Relaxed structures from a DFT study of interstitial B at the metastable form of the coincidence interface of C54 TiSi2(001) with N-terminated TiN(111)

They can include metastable forms and reference structures, such as a clean host or a free molecule. Learned potentials proposed many of the starting structures, and made any amorphous part.

A slab (BN76Si80Ti97), relaxed in r2SCAN with the first 59 atoms held:
254
Lattice="11.873 4.1324 0 2.3153 12.3972 0 0 0 33.23" pbc="T T F"
Ti 6.681 12.847 12.448
Ti 1.513 0.639 12.522
Ti 5.979 2.877 12.541
Ti 7.616 5.262 12.514
Ti 4.733 5.464 12.549
Ti 12.098 7.407 12.549
Ti 9.21 7.651 12.517
Ti 6.356 7.856 12.505
Ti 3.435 8.077 12.505
Ti 7.928 10.238 12.548
Ti 5.11 10.427 12.481
Ti 3.102 3.053 12.57
Ti 10.534 5.026 12.566
Ti 1.791 5.681 12.616
Ti 10.799 10.035 12.579
Ti 2.23 10.663 12.608
Ti 12.423 12.433 12.615
Ti 9.538 12.677 12.582
Ti 11.206 15.053 12.567
N 4.486 2.087 13.59
N 1.609 2.26 13.645
N 10.602 6.675 13.614
N 7.726 6.929 13.596
N 1.984 7.333 13.628
N 6.113 4.529 13.705
N 6.452 9.472 13.668
N 5.291 12.108 13.702
N 9.004 4.4 13.827
N 9.258 9.31 13.815
N 3.703 9.65 13.781
N 10.833 11.763 13.75
N 7.948 11.984 13.769
N 2.391 12.278 13.806
N 9.711 14.342 13.759
N 12.093 9.033 13.856
N 12.606 14.183 13.867
N 3.217 4.712 14.22
N 4.814 7.095 14.188
Si 4.128 8.533 15.147
Ti 4.155 11.219 15.131
Si 6.618 12.36 15.052
Ti 9.077 11.016 15.167
Si 8.97 5.514 15.3
Ti 6.744 7.011 15.324
Ti 11.276 15.274 15.314
Si 1.839 1.852 15.378
Ti 4.311 2.91 15.352
Si 6.627 4.293 15.409
Si 4.253 5.746 15.351
Ti 11.431 7.12 15.373
Si 9.136 8.355 15.383
Si 6.536 9.832 15.397
Si 11.361 12.067 15.446
Si 13.204 13.62 15.448
Si 9.004 14.188 15.393
Si 11.645 4.557 15.455
Ti 1.834 7.019 15.526
Si 11.561 9.672 15.485
Si 1.997 4.238 15.583
N 4.492 2.131 6.512
N 1.606 2.35 6.52
N 8.991 4.295 6.523
N 6.107 4.516 6.523
N 3.222 4.738 6.53
N 10.604 6.695 6.522
N 7.722 6.906 6.512
N 4.834 7.121 6.518
N 1.954 7.342 6.543
N 12.217 9.093 6.538
N 9.342 9.304 6.518
N 6.456 9.517 6.503
N 3.566 9.732 6.517
N 10.96 11.694 6.539
N 8.079 11.915 6.509
N 5.188 12.133 6.5
N 2.306 12.348 6.519
N 12.568 14.083 6.536
N 9.697 14.304 6.526
Ti 2.987 1.401 7.331
Ti 11.981 5.747 7.349
Ti 9.1 5.964 7.343
Ti 6.218 6.186 7.342
Ti 7.836 8.576 7.332
Ti 4.951 8.792 7.333
Ti 9.45 10.969 7.347
Ti 6.569 11.188 7.317
Ti 3.688 11.401 7.332
Ti 8.185 13.583 7.337
Ti 7.484 3.576 7.351
Ti 4.6 3.795 7.351
Ti 1.721 4.011 7.361
Ti 3.334 6.402 7.363
Ti 10.717 8.356 7.354
Ti 2.071 9.008 7.37
Ti 12.329 10.752 7.383
Ti 11.067 13.358 7.368
Ti 12.682 15.75 7.355
N 1.493 0.676 8.874
N 5.998 2.849 8.876
N 3.105 3.077 8.881
N 10.494 5.024 8.886
N 7.62 5.236 8.879
N 4.72 5.457 8.894
N 1.838 5.677 8.906
N 12.101 7.426 8.885
N 9.222 7.636 8.881
N 6.335 7.842 8.867
N 3.453 8.063 8.886
N 10.834 10.031 8.911
N 7.962 10.245 8.867
N 5.07 10.464 8.858
N 2.19 10.673 8.89
N 12.447 12.419 8.912
N 9.579 12.639 8.891
N 6.693 12.863 8.865
N 11.199 15.027 8.9
Ti 4.495 2.157 10.019
Ti 1.605 2.348 10.042
Ti 9 4.295 10.035
Ti 10.61 6.686 10.038
Ti 7.711 6.893 10.024
Ti 4.83 7.116 10.024
Ti 9.339 9.3 10.03
Ti 6.451 9.513 10.016
Ti 3.571 9.724 10.036
Ti 8.079 11.912 10.008
Ti 5.183 12.124 9.986
Ti 9.698 14.315 10.037
Ti 6.108 4.52 10.07
Ti 3.228 4.74 10.069
Ti 1.955 7.326 10.095
Ti 12.222 9.089 10.064
Ti 10.96 11.697 10.091
Ti 2.311 12.333 10.059
Ti 12.584 14.076 10.069
N 6.578 11.177 11.228
N 2.993 1.411 11.26
N 7.504 3.576 11.299
N 4.599 3.806 11.309
N 1.728 4.014 11.32
N 12.001 5.738 11.29
N 9.12 5.966 11.294
N 6.206 6.177 11.291
N 3.331 6.391 11.328
N 10.719 8.375 11.299
N 7.827 8.577 11.267
N 4.96 8.772 11.256
N 2.068 9.005 11.328
N 9.433 10.984 11.322
N 3.706 11.385 11.295
N 11.063 13.375 11.332
N 8.192 13.595 11.264
N 12.706 15.745 11.328
N 12.322 10.753 11.353
Ti 3.026 9.072 17.39
Ti 7.82 9.076 17.419
Si 7.785 11.813 17.41
Ti 10.166 13.199 17.44
Ti 5.476 13.254 17.373
Si 7.786 3.537 17.546
Ti 5.459 4.989 17.477
Ti 10.214 4.951 17.469
Si 7.914 6.369 17.538
Si 5.429 7.723 17.474
Si 10.21 10.435 17.536
Si 5.45 10.58 17.462
Si 3 11.788 17.474
Si 12.574 14.671 17.537
Si 5.508 2.248 17.575
Si 0.787 2.269 17.624
Si 3.118 3.592 17.593
Si 3.147 6.338 17.562
Si 10.189 7.664 17.583
Ti 12.63 9.09 17.654
Si 12.511 11.773 17.704
Si 3.12 2.194 19.642
Si 5.514 6.379 19.605
Si 3.015 7.739 19.628
Si 7.835 7.707 19.597
Ti 5.436 9.122 19.579
Si 3.094 10.485 19.615
Si 7.891 10.492 19.561
Si 5.383 11.858 19.575
Ti 7.816 13.203 19.631
Ti 0.726 0.792 19.667
Si 5.444 3.571 19.656
Si 10.169 3.578 19.671
Ti 3.104 4.979 19.698
Ti 7.857 4.95 19.665
Si 10.272 6.331 19.658
Ti 10.222 9.083 19.701
Si 10.16 11.814 19.652
Ti 12.546 13.254 19.712
Si 10.229 14.601 19.663
Si 0.7 3.539 19.751
Si 12.599 10.488 19.764
Si 4.276 1.55 21.748
Si 6.611 5.627 21.742
Ti 4.268 7.03 21.712
Ti 9.03 7.036 21.747
Si 6.672 8.413 21.67
Si 4.236 9.81 21.739
Ti 6.626 11.135 21.663
Ti 6.659 2.881 21.794
Si 4.309 4.279 21.822
Si 9.063 4.253 21.812
Si 11.403 5.625 21.824
Si 1.885 5.678 21.839
Si 8.968 9.756 21.827
Si 4.305 12.532 21.803
Si 9.047 12.553 21.817
Ti 13.757 15.316 21.786
Ti 1.943 2.873 21.856
Si 1.903 8.443 21.863
Si 11.419 8.454 21.873
Ti 11.356 11.16 21.859
Si 11.298 13.887 21.907
Si 4.241 8.409 23.726
Si 6.608 12.444 23.696
Si 4.372 5.721 23.839
Ti 6.578 7.09 23.839
Si 6.77 9.718 23.783
Si 6.72 4.297 23.91
Si 1.784 4.366 23.912
Si 9.051 5.7 23.865
Ti 11.406 7.045 23.946
Si 8.86 8.365 23.925
Si 13.656 14.069 23.934
Si 2.008 1.349 24.041
Ti 4.273 3.013 24.031
Si 11.535 4.362 23.98
Ti 4.331 11.122 24.006
Ti 8.942 11.106 24.049
Si 11.527 12.398 24.042
Si 8.665 13.828 23.977
Ti 1.949 7.06 24.053
Si 11.505 9.743 24.089
Ti 11.394 15.361 24.097
B 8.025 4.629 25.618
Si 3.086 8.986 25.692
Si 9.942 12.856 25.717
Si 3.064 5.251 25.79
Si 10.212 8.584 25.795
Si 5.541 8.791 25.756
Si 6.564 10.948 25.844
Ti 5.788 5.455 25.939
Ti 10.331 5.454 25.946
Si 8.113 6.753 25.937
Ti 6.292 13.465 25.864
Si 2.102 2.927 25.957
Ti 6.743 2.817 26.131
Ti 12.42 13.589 26.076
Si 4.404 3.42 26.772
Si 9.14 3.411 26.802

A slab (N76Si80Ti97, net moment 1.4 μB), relaxed in r2SCAN with the first 59 atoms held:
253
Lattice="11.873 4.1324 0 2.3153 12.3972 0 0 0 33.23" pbc="T T F"
Ti 6.681 12.847 12.448
Ti 1.513 0.639 12.522
Ti 5.979 2.877 12.541
Ti 7.616 5.262 12.514
Ti 4.733 5.464 12.549
Ti 12.098 7.407 12.549
Ti 9.21 7.651 12.517
Ti 6.356 7.856 12.505
Ti 3.435 8.077 12.505
Ti 7.928 10.238 12.548
Ti 5.11 10.427 12.481
Ti 3.102 3.053 12.57
Ti 10.534 5.026 12.566
Ti 1.791 5.681 12.616
Ti 10.799 10.035 12.579
Ti 2.23 10.663 12.608
Ti 12.423 12.433 12.615
Ti 9.538 12.677 12.582
Ti 11.206 15.053 12.567
N 4.486 2.087 13.59
N 1.609 2.26 13.645
N 10.602 6.675 13.614
N 7.726 6.929 13.596
N 1.984 7.333 13.628
N 6.113 4.529 13.705
N 6.452 9.472 13.668
N 5.291 12.108 13.702
N 9.004 4.4 13.827
N 9.258 9.31 13.815
N 3.703 9.65 13.781
N 10.833 11.763 13.75
N 7.948 11.984 13.769
N 2.391 12.278 13.806
N 9.711 14.342 13.759
N 12.093 9.033 13.856
N 12.606 14.183 13.867
N 3.217 4.712 14.22
N 4.814 7.095 14.188
Si 4.128 8.533 15.147
Ti 4.155 11.219 15.131
Si 6.618 12.36 15.052
Ti 9.077 11.016 15.167
Si 8.97 5.514 15.3
Ti 6.744 7.011 15.324
Ti 11.276 15.274 15.314
Si 1.839 1.852 15.378
Ti 4.311 2.91 15.352
Si 6.627 4.293 15.409
Si 4.253 5.746 15.351
Ti 11.431 7.12 15.373
Si 9.136 8.355 15.383
Si 6.536 9.832 15.397
Si 11.361 12.067 15.446
Si 13.204 13.62 15.448
Si 9.004 14.188 15.393
Si 11.645 4.557 15.455
Ti 1.834 7.019 15.526
Si 11.561 9.672 15.485
Si 1.997 4.238 15.583
N 4.492 2.131 6.512
N 1.606 2.35 6.52
N 8.991 4.295 6.523
N 6.107 4.515 6.523
N 3.222 4.738 6.53
N 10.604 6.695 6.522
N 7.722 6.906 6.512
N 4.834 7.121 6.518
N 1.954 7.342 6.543
N 12.217 9.093 6.538
N 9.342 9.304 6.518
N 6.456 9.517 6.503
N 3.566 9.732 6.517
N 10.96 11.694 6.539
N 8.079 11.915 6.509
N 5.188 12.133 6.5
N 2.306 12.348 6.519
N 12.568 14.083 6.536
N 9.697 14.304 6.526
Ti 2.987 1.402 7.331
Ti 11.981 5.747 7.35
Ti 9.1 5.964 7.343
Ti 6.218 6.186 7.342
Ti 7.836 8.576 7.332
Ti 4.951 8.792 7.333
Ti 9.45 10.969 7.347
Ti 6.569 11.188 7.317
Ti 3.688 11.401 7.332
Ti 8.185 13.583 7.337
Ti 7.484 3.576 7.351
Ti 4.6 3.794 7.351
Ti 1.721 4.011 7.361
Ti 3.334 6.402 7.363
Ti 10.717 8.356 7.354
Ti 2.071 9.008 7.37
Ti 12.33 10.752 7.383
Ti 11.067 13.358 7.368
Ti 12.682 15.75 7.355
N 1.493 0.676 8.874
N 5.998 2.849 8.876
N 3.106 3.077 8.881
N 10.494 5.024 8.886
N 7.62 5.236 8.879
N 4.72 5.457 8.894
N 1.838 5.677 8.906
N 12.101 7.426 8.885
N 9.222 7.637 8.881
N 6.335 7.842 8.867
N 3.453 8.063 8.886
N 10.834 10.031 8.911
N 7.962 10.245 8.867
N 5.07 10.464 8.858
N 2.19 10.673 8.89
N 12.447 12.419 8.912
N 9.579 12.639 8.892
N 6.693 12.863 8.865
N 11.199 15.027 8.9
Ti 4.495 2.157 10.019
Ti 1.605 2.348 10.043
Ti 9 4.295 10.035
Ti 10.61 6.686 10.038
Ti 7.712 6.892 10.023
Ti 4.83 7.115 10.023
Ti 9.339 9.3 10.03
Ti 6.451 9.513 10.016
Ti 3.571 9.724 10.036
Ti 8.079 11.912 10.008
Ti 5.182 12.124 9.986
Ti 9.697 14.315 10.037
Ti 6.108 4.52 10.07
Ti 3.228 4.74 10.069
Ti 1.956 7.326 10.096
Ti 12.222 9.089 10.064
Ti 10.96 11.698 10.091
Ti 2.311 12.333 10.06
Ti 12.584 14.076 10.069
N 6.578 11.177 11.229
N 2.993 1.411 11.26
N 7.504 3.575 11.299
N 4.599 3.806 11.309
N 1.727 4.014 11.32
N 12.001 5.738 11.29
N 9.12 5.966 11.294
N 6.206 6.178 11.291
N 3.331 6.391 11.328
N 10.719 8.376 11.299
N 7.827 8.576 11.267
N 4.96 8.772 11.256
N 2.069 9.005 11.328
N 9.433 10.984 11.322
N 3.706 11.385 11.295
N 11.064 13.375 11.332
N 8.192 13.594 11.264
N 12.706 15.745 11.328
N 12.322 10.753 11.353
Ti 3.024 9.06 17.381
Ti 7.815 9.076 17.433
Si 7.788 11.818 17.414
Ti 10.167 13.203 17.436
Ti 5.475 13.252 17.371
Si 7.787 3.541 17.55
Ti 5.463 4.987 17.495
Ti 10.213 4.958 17.458
Si 5.426 7.712 17.492
Si 10.204 10.436 17.532
Si 5.449 10.573 17.468
Si 3.003 11.779 17.457
Si 12.568 14.672 17.521
Si 5.506 2.248 17.585
Si 0.788 2.279 17.61
Si 3.119 3.59 17.601
Si 3.148 6.327 17.568
Si 7.91 6.378 17.554
Si 10.187 7.669 17.575
Ti 12.629 9.091 17.646
Si 12.51 11.764 17.693
Ti 0.723 0.796 19.624
Si 3.136 2.185 19.648
Si 10.155 3.593 19.63
Si 10.239 6.338 19.645
Si 3.043 7.727 19.627
Si 7.808 7.708 19.637
Ti 5.452 9.113 19.598
Si 3.117 10.463 19.577
Si 7.85 10.497 19.578
Si 10.155 11.82 19.627
Si 5.391 11.856 19.575
Ti 7.795 13.206 19.65
Si 0.7 3.548 19.732
Si 5.447 3.556 19.692
Ti 3.111 4.966 19.718
Ti 7.833 4.955 19.677
Si 5.515 6.379 19.651
Ti 10.212 9.085 19.69
Ti 12.556 13.247 19.681
Si 10.202 14.598 19.662
Si 12.612 10.482 19.754
Si 4.219 9.767 21.722
Ti 6.603 11.153 21.715
Si 4.273 12.544 21.739
Ti 13.749 15.283 21.677
Si 4.264 1.498 21.83
Ti 1.927 2.878 21.82
Ti 6.696 2.909 21.845
Si 9.09 4.286 21.778
Si 6.59 5.611 21.831
Si 1.876 5.65 21.838
Si 11.4 5.679 21.752
Ti 4.243 7.007 21.767
Ti 9.037 7.046 21.773
Si 1.908 8.396 21.82
Si 6.666 8.431 21.764
Si 8.956 9.794 21.772
Ti 11.355 11.164 21.827
Si 9.037 12.545 21.781
Si 11.329 13.862 21.836
Si 4.321 4.249 21.877
Si 11.399 8.455 21.86
Si 11.437 4.245 23.728
Si 4.412 8.394 23.82
Si 13.659 14.011 23.818
Si 1.74 4.318 23.898
Si 9.094 5.605 23.933
Si 4.372 5.665 23.899
Ti 6.692 7.037 23.939
Si 8.816 8.509 23.879
Si 6.627 9.78 23.95
Ti 4.226 11.155 23.889
Si 6.591 12.441 23.889
Si 8.695 13.768 23.892
Ti 11.379 15.288 23.937
Si 1.788 1.366 23.98
Ti 1.979 7.039 24.025
Ti 11.334 7.09 23.978
Si 11.573 9.79 23.994
Ti 8.998 11.136 23.953
Si 11.598 12.452 24.012
Ti 4.139 2.896 24.096
Si 6.885 4.476 24.111
Si 3.226 9.296 25.688
Si 10.064 9.31 25.716
Si 10.034 12.886 25.668
Si 2.91 5.072 25.823
Si 1.562 2.772 25.944
Ti 10.941 5.187 25.885
Si 9.18 7.058 25.895
Ti 6.613 2.777 25.971
Si 5.6 10.53 26.014
Ti 5.577 13.204 25.998
Ti 12.414 13.95 25.998
Ti 5.499 5.235 26.092
Si 5.393 7.978 26.053
Si 8.782 3.961 26.36
Si 4.177 3.121 26.733
